ordered Cs1.5Na0.5USe3 (C2/m) was studied in r2SCAN+rVV10, where its Cs 5p PDOS per atom integrated over occupied states equals 6.0, its occupied Cs 5p band center relative to the Fermi level equals -9.46 eV, its U 6d PDOS per atom integrated over occupied states equals 2.4, its U 5f PDOS per atom integrated over occupied states equals 2.9, its occupied U 5f band center relative to the Fermi level equals -1.01 eV and its Se 4p PDOS per atom integrated over occupied states equals 4.7.

Within r2SCAN+rVV10, ThP2O6F2 (P-3m1) is found to have an O 2p PDOS per atom integrated over occupied states of 4.9, an O 2p-band center vs. VBM (occupied states) of -2.40 eV, a F 2p PDOS per atom integrated over occupied states of 5.5 and a F 2p-band center vs. VBM (occupied states) of -4.83 eV.

Within r²SCAN, FeZr6Te2 (P-62m) is found to have a Zr 4d PDOS per atom integrated over occupied states of 3.2, an occupied Zr 4d band center relative to the Fermi level of -1.83 eV, a Fe 3d PDOS per atom integrated over occupied states of 6.8, an occupied Fe 3d band center relative to the Fermi level of -2.16 eV, a Te 5s PDOS per atom integrated over occupied states of 1.6 and an occupied Te 5s band center relative to the Fermi level of -13.19 eV.

Bi4SnBa2 (I4/mmm) was studied in r2SCAN+rVV10, where its Bi 6s PDOS per atom integrated over occupied states equals 1.9, its occupied Bi 6s band center relative to the Fermi level equals -10.57 eV, its Bi 6p PDOS per atom integrated over occupied states equals 3.6 and its occupied Bi 6p band center relative to the Fermi level equals -2.09 eV.